DFT results

1. tetragonal Mn2AlIn in No. 123: HSE06 hybrid DFT ΔH_f 0.0 eV atom⁻¹
2. tetragonal PbCl2F in No. 139: PBEsol+D3(BJ) (remark: doubtful: it includes the strain energy of another functional's geometry) ΔH_f -1.2 eV atom⁻¹
3. monoclinic MnCo6 in No. 12: HSE06 hybrid DFT (remark: doubtful: it includes the strain energy of another functional's geometry) ΔH_f 0.0 eV atom⁻¹
4. tetragonal FeGa4 in No. 123: MS1 (remark: doubtful) ΔH_f 0.0 eV atom⁻¹
5. C4H7BrClNS2 in Cc: PET-MAD-S 1.6 (machine-learned potential) ΔH_f -0.1 eV atom⁻¹
6. tetragonal Re4CrSi3 in No. 140: SevenNet-0 (machine-learned potential) ΔH_f -0.2 eV atom⁻¹
7. orthorhombic Co4CN in No. 43: PET-OMat-S (machine-learned potential) ΔH_f 0.0 eV atom⁻¹
8. monoclinic C20H18 in No. 5: rVV10 ΔH_f -0.1 eV atom⁻¹
9. orthorhombic BaCuSi2 in No. 63: HSE06 hybrid DFT ΔH_f -0.2 eV atom⁻¹
10. orthorhombic Co2Ag2Sn3 in No. 38: HSE06 hybrid DFT (remark: doubtful: it includes the strain energy of another functional's geometry) ΔH_f 0.2 eV atom⁻¹
11. Rb2Sb2OSe3 in P1: GGA-PBEsol ΔH_f -0.9 eV atom⁻¹
12. InB3N2P2 in Pm: r2SCAN meta-GGA ΔH_f -0.2 eV atom⁻¹
13. tetragonal NbVO5 in No. 129: r2SCAN meta-GGA ΔH_f -2.8 eV atom⁻¹
14. monoclinic Ba3HfZr2Sb6 in No. 12: GGA-PBEsol ΔH_f -0.8 eV atom⁻¹
15. tetragonal Al4PBiSb2 in No. 121: MACE-MPA-0 (machine-learned potential) ΔH_f -0.2 eV atom⁻¹
16. rhombohedral In6AlAs5Sb2 in No. 160: GGA-PBEsol ΔH_f -0.1 eV atom⁻¹
17. Ba2FePbS6 in P4/mmm: HSE06 hybrid DFT (remark: doubtful: it includes the strain energy of another functional's geometry) ΔH_f -0.8 eV atom⁻¹
18. rhombohedral PdAgSn6 in No. 148: DFT-LDA (remark: doubtful: it includes the strain energy of another functional's geometry) ΔH_f -0.1 eV atom⁻¹
19. trigonal Cd5CuO6 in No. 157: GGA-PBEsol ΔH_f -0.9 eV atom⁻¹
20. tetragonal SnTe in No. 139: DFT-LDA ΔH_f -0.2 eV atom⁻¹ [experiment: SnTe (Fm-3m): formation enthalpy -60.7 kJ/mol (298 K)]
21. monoclinic Au2Al2S3Te in No. 5: PET-OMat-S (machine-learned potential) ΔH_f -0.5 eV atom⁻¹
22. orthorhombic Mg2CdSnSe4 in No. 69: r2SCAN meta-GGA ΔH_f -0.9 eV atom⁻¹
23. trigonal SnAs4Se7 in No. 164: rev-vdW-DF2 ΔH_f -0.2 eV atom⁻¹
24. hexagonal Ti2PSn in No. 194: vdW-DF2 ΔH_f -0.6 eV atom⁻¹
25. monoclinic BaGaP2O8 in No. 12: AM05 (remark: doubtful: it includes the strain energy of another functional's geometry) ΔH_f -2.2 eV atom⁻¹
26. tetragonal In2ScPd3 in No. 123: vdW-DF-C09 ΔH_f -0.7 eV atom⁻¹
27. tetragonal Pt5CuAl4 in No. 123: BEEF-vdW ΔH_f -0.8 eV atom⁻¹
28. orthorhombic Sr2AuZn3 in No. 44: MACE-MPA-0 (machine-learned potential) ΔH_f -0.4 eV atom⁻¹
29. hexagonal TiSe in No. 194: RPA@PBEsol (remark: doubtful: it includes the strain energy of another functional's geometry) ΔH_f -1.2 eV atom⁻¹ [experiment: TiSe (phase not stated): formation enthalpy -222 kJ/mol (298.15 K, provisional value, uncertainty 42 kJ/mol, phase homogeneity range uncertain, calorimetry)]
30. monoclinic MoWFe2As4 in No. 6: GGA-PBEsol ΔH_f -0.2 eV atom⁻¹
31. Mn2FePd9 in P-3m1: r2SCAN+rVV10 ΔH_f -0.3 eV atom⁻¹
32. Ti4Co5Al in P4/mmm: GGA-PBEsol ΔH_f -0.5 eV atom⁻¹